DFT results

[PBE+U] monoclinic Li4NiBiO6 (space group C2/c, no. 15): formation energy from the elements = -1.78 eV atom⁻¹
[PET-MAD-S 1.6 (machine-learned potential)] tetragonal Ca2HFBr2 (space group P-4m2, no. 115) (remark: doubtful: it relaxed to a cell whose proportions differ from the given one's by over 8%): formation energy from the elements = -2.48 eV atom⁻¹